Simulation summary

α-cristobalite SiO2(101) surface with 4.9 F atoms per nm², Hf atom (bonded to 4 Cl, and to F of the surface) of intact adsorbed HfCl4, θ = 0.61 nm⁻² by PBEsol ΔSCF on r2SCAN+rVV10 geometries (remark: not checked against measurements; less sure for a transition metal in a compound) -> ΔBE(Hf 4f7/2) vs. gas-phase HfCl4 (reference Hf bonded to 4 Cl) -0.64 eV
clean m-HfO2(-111), surface Hf atom (bonded to 6 O, and to O of the adsorbate; 1.3 Å below the adsorbate-free surface's top heavy atom; one of 2 alike) beside reacted HCOOH (split into CHO2 (on Hf) and H (on O)), θ = 0.76 nm⁻² by PBEsol ΔSCF on r2SCAN+rVV10 geometries (remark: its lab check passed, but had no case like this; other products may be lower; less sure for a transition metal in a compound) -> Hf 4f7/2 chemical shift referenced to the substrate's own Hf 4f7/2 line 0.10 eV